Calculated properties

Within PET-OMAD-S (machine-learned potential), NbTaCN (I4̄m2) (remark: doubtful: the cell and its end members may not have kept one structure) is found to have an energy of mixing from Nb2CN and Ta2CN in the P4/mmm structure of -7.905 meV/atom.

Within DFT (LDA), a neutral Al vacancy in MgAlB4 (Immm) (24-atom cell, from the pure elements) (remark: doubtful: it includes the strain energy of another functional's geometry) is found to have a formation energy of 2.33 eV.

Li₄Ta₃NbO₁₂ (lithium tantalum niobium oxide) (R3) was studied in SevenNet-l3i5+D3(BJ) (machine-learned potential), where its transverse speed of sound in a polycrystal equals 3.119 km/s and its elastic Debye temperature equals 469.8 K.

A neutral vacancy on the In sublattice (V_In) in InGaAlP₃ (indium gallium aluminum phosphide) (Imm2) (30-atom cell) was studied in DFT-PBEsol, where its net spin moment of the cell equals 1.073 μB and its largest spin moment on one atom equals 0.125 μB.